Calculated properties

RhPt (R3̄m, #166) / r²SCAN (remark: −2.27 eV on another face) / adsorption energy of CO by r2SCAN -2.05 eV
Hf₄ZnN₂ (P6₃/mmc, #194) / r²SCAN (remark: with most of the surface rearranged) / mean surface energy of the equilibrium shape 1.943 J/m² / share of the equilibrium shape on its main form of face 28 % / flatness of the equilibrium shape 1 / elongation of the equilibrium shape 1.08 / sphericity of the equilibrium shape 0.94 / formation energy of a 5 nm particle -0.939 eV per atom
CrOCl (Pmmn, #59) / r²SCAN+U+rVV10 (remark: the magnetic order is undecided) / magnetic moment 1.0 μB per atom
Eu3Pb7 (Cmmm) / r²SCAN / magnetic moment 0.0 μB per atom
V₅Sb₄ (I4/m, #87) / r²SCAN / volume 20 Å³ per atom
CuSi₂₆C₂₇ (F4̄3m, #216) / r²SCAN / density 3.31 g/cm³ / energy above competing phases 84 meV/atom / cohesive energy 6.33 eV/atom
Ba₅BiIr₄O₁₈ (P1, #1) / GGA-PBEsol / largest atomic moment 0.80 μB / magnetisation 0.00 T
ordered Ga₀.₂₅Al₀.₇₅ (Pm3̄m, #221) / r²SCAN / volume 16 Å³ per atom
Tb₃NbO₇ (Cmcm, #63) / G0W0 from r²SCAN (remark: 4f levels left out) / calculated band gap by G0W0 4.83 eV
K2CeMnO4 (P2/c), neutral Mn vacancy / r²SCAN+U / change of the net moment by a vacancy 7 μB
Sb₄Te₂S (R3̄m, #166) / r²SCAN+rVV10 / formation energy -0.1 eV per atom
(112̄) V₄Al₅ surface (C2/m, #12) / r²SCAN / work function 4.3 eV